DFT results

We ran r²SCAN on monoclinic Dy$_{2}$Te$_{4}$O$_{11}$ [C2/c] and found that its m* of holes at 6° from the c-axis is 1.1 m₀, its m$_{h}$* along b is 4.8 m₀ and its effective hole mass along a direction tilted 6° from the normal to the b–c plane is 6.0 m₀.
We ran r2SCAN+U on NiFeNbO4F2 [Pm] and found that its m$_{h}$* along b is 6.4 m₀ and its a-axis hole effective mass is 18 m₀.